- Ti2Ta2NbRu5 in #123, iron dopant on a ruthenium site (Fe_Ru) (13-fold site), 1-in-20 replacement: r2SCAN meta-GGA cell parameter a 3.074 angstrom, lattice parameter c 16.12 angstrom, relative change in volume per atom -0.494 %
- TiFe6Sn6 in P6/mmm, Sb substituting for Sn (site 1 of 3), 1 in 18: r2SCAN+rVV10 (remark: not the ground state; doubtful: it includes the strain energy of another functional's geometry) substitutional energy 0.2 eV